First-principles data

## gas-phase formation of W(NH2)3Cl3 and HCl from W(NH2)2Cl4 and NH3 by protonolysis
ωB97M-V//ωB97X-D3(BJ) results
remark: this method missed its lab check on activation energies
ΔH_TS (298 K, singlet, step 2 of 2, vs. separated reactants): 8.1 kJ/mol

## amorphous Ga-Zn-O with Ga:Zn = 2:1, O atom (bonded to 2 Ga and 1 Zn at 1.81 to 1.99 Å) (the higher in coupling of 2 such), non-defective cell, melt-quench realization 6
r2SCAN results
remark: such values missed their lab check; a learned potential made the glass; the sign means little, as η is near 1
electric quadrupole coupling constant C_Q of the O-17 nucleus: 4.33 MHz
η_Q: 0.98

## anatase TiO2 (space group I41/amd), Ge on Ti's site, net spin 1 μB at charge +1 and 0 μB at charge 0
DD-r²SCAN + one-dimensional multiphonon theory with HSE06 coupling results
remark: other routes probably dominate; such values missed their lab check badly, and real capture can be far faster
electron-capture cross section of the +1 charge state at room temperature, direct multiphonon process: 2.4e-21 cm²

## W-on-Si substitution at the tetragonal-WSi2(110)/3C-SiC(111) coincidence interface, Si-terminated on the SiC side, antisite at the Si site under greatest compression, one antisite per 0.71 nm², 4:9 surface-cell ratio, relative rotation 0.2°, SiC under -1.7% and -2.5% strain
r2SCAN results
remark: not checked against measurements; an idealized interface, with no sites tried inside the SiC
E_seg vs. substitutional solute in bulk WSi2 (E_seg < 0: segregation favored): -0.96 eV

## monoclinic ZrO2 (space group P21/c), Ti on Zr's site next to Y on Zr's site, charge 0, spin 1/2, about C1 symmetry, nucleus: O with 1 Ti at 1.86 Å, 1 Zr at 2.14 Å and 1 Y at 2.47 Å, 2.33 Å from the atom with the most spin
HSE06 results
remark: a lower, rearranged state exists
smallest-magnitude principal value of the ¹⁷O hyperfine tensor: 2.87 MHz
oxygen-17 hyperfine interaction tensor eigenvalue with the middle absolute value: 4.07 MHz
oxygen-17 hyperfine interaction tensor eigenvalue farthest from zero: -99.5 MHz
core-polarization contribution to the ¹⁷O isotropic hyperfine coupling constant: 30.1 MHz

## gaseous AlMe(OH), name: hydroxo(methyl)aluminium
binary-encounter-Bethe (BEB) theory on G0W0 levels//ωB97X-D3(BJ) results
remark: not checked against measurements
energy of the electron-impact ionisation cross-section maximum: 68 eV

## CH3 adsorbed on Al-terminated γ-TiAl(110) precovered with 17.5 Al per nm², simulation cell of 1.37 nm² in the surface plane
RPBE//rev-vdW-DF2 results
remark: the same calculation in rev-vdW-DF2 missed its lab check on clean surfaces
adsorption energy (negative values indicate binding): -1.81 eV
E_ads − E_ads(clean surface), positive if weaker: -0.24 eV

## fourth transition state in the aqueous cleavage of the Si-O bond of Si(NH2)2(OH)-OSiH3 (a cluster model of silicon oxynitride) by H3PO4 with H3O⁺, 3 further explicit waters, etchant at 1 mol/L, its parts already together, associative path; at this point: H transfer
ωB97M-V/SMD//B3LYP-D4 results
Wiberg bond order (WBO) of the silicon–oxygen bond to the leaving group: 0.75
IAO partial charge of the central Si: 1.86 e
IAO-derived partial atomic charge on the O being displaced: -1.01 e

## net reaction WOF4 (gas) + 2 H2O (gas) ⟶ W (solid) + 3/2 O2 (gas) + 4 HF (gas)
r²SCAN+rVV10//rev-vdW-DF2 results
remark: this method missed its lab check, putting depositions too far uphill
electronic contribution to the reaction energy: 9.54 eV
free energy of reaction, ΔG_r, at 200 °C and a partial pressure of 1 bar for each gas: 7.81 eV
free energy of reaction, ΔG_r, at 300 °C and a partial pressure of 1 bar for each gas: 7.48 eV
free energy of reaction, ΔG_r, at 400 °C and a partial pressure of 1 bar for each gas: 7.15 eV

## α-cristobalite SiO2(101) with 4.9 single silanols per nm², reaction O-Fe(C5H5)* + HCOOH → O-Fe(O2CH)* + CpH (co-reactant's ligand exchange; following O-H* + FeCp2 → O-Fe(C5H5)* + CpH; the grafted Fe is bonded to one O and one OH of the surface), 1.63 nm² cell
transition-state theory on HSE06-D3(BJ)//r²SCAN+rVV10 results
remark: r2SCAN+rVV10 missed its lab check on barriers; the products lie above the transition state
log10 of the gas-surface reaction rate in s⁻¹ per free site at a reactant gas pressure of 1 Torr and 300 °C: 4.5
log10 of the gas-surface reaction rate in s⁻¹ per free site at a reactant gas pressure of 1 Torr and 400 °C: 4.0
log10 of the rate constant in s⁻¹ from the adsorbed state at 100 °C: 7.8
log10 of the rate constant in s⁻¹ from the adsorbed state at 200 °C: 8.9
log10 of the rate constant in s⁻¹ from the adsorbed state at 300 °C: 9.6
log10 of the rate constant in s⁻¹ from the adsorbed state at 400 °C: 10.1

## amorphous In-Zn oxide (In:Zn = 1:2), O atom (bonded to 3 In and 1 Zn; to 3 In without the defect; 2.83 Å from the defect) at an O vacancy holding one H (charge -1; as H on metal; the missing O was bonded to 2 In and 2 Zn; nearest metals Zn at 1.9 Å, In at 1.9 Å, Zn at 2.4 Å, In at 2.6 Å and Zn at 3.0 Å)
r2SCAN results
remark: such values missed their lab check; a learned potential made the glass; it may ionize in a larger cell; metals trap two of the electrons, and in HSE06 such forms are almost never as stable as charge +1; the sign means little, as η is near 1
electric quadrupole coupling constant C_Q of the O-17 nucleus: -2.44 MHz
η_Q: 0.94

## zinc-blende SiGe, nearest-neighbor O(i)–O(i) pair, an ordered alloy, charge 0, Cs symmetry, local vibrational mode: the 3rd highest of 7, shared by the defect's O and O
r2SCAN results
harmonic frequency: 598 cm⁻¹
harmonic frequency calculated in the 64-atom host supercell with one k-point: 601 cm⁻¹
ω_harm (¹⁸O substituted for ¹⁶O at both defect O atoms): 577 cm⁻¹
ω_harm (²⁸Si → ³⁰Si at one Si 1.61 Å from defect O): 592 cm⁻¹